Simulation summary

At the GGA-PBEsol level, monoclinic Al5AsN2PSb (Cm, No. 8) (remark: doubtful: the cell and its end members may not have kept one structure) shows a mixing enthalpy with respect to Imm2 Al5N2PAs2 and Imm2 Al5N2PSb2 of 11.48 meV atom⁻¹.